First-principles data

Task: estimate the r²SCAN result for cubic Hf6AuIn (Pm-3, no. 200).
Answer: main component V_zz of the EFG tensor at Hf 18.4 ×10²¹ V/m², quadrupole asymmetry parameter for hafnium 0.53, absolute value of eQV_zz/h at the hafnium nucleus 1501 MHz, max. NQR freq. (Hf) 312 MHz, main component V_zz of the EFG tensor at Au 0.00 ×10²¹ V/m² and main component V_zz of the EFG tensor at In 0.00 ×10²¹ V/m²